Computed values

| Compound | Case | Theory | Remark | Quadrupole coupling C_Q of ⁷¹Ga [MHz] |
|---|---|---|---|---|
| a-InGaZnO₄ cooled at a rate of 270 × 10¹² K/s | Ga atom (bonded to 4 O; 3.65 Å from the defect) at interstitial H (charge +1; as a hydroxyl; nearest metals Ga at 2.4 Å, Zn at 2.5 Å, Zn at 2.6 Å, In at 2.9 Å and Zn at 2.9 Å) | LAK on r²SCAN geometries | such values missed their lab check; a learned potential made the glass; includes a lasting rearrangement of the glass | 22.3 |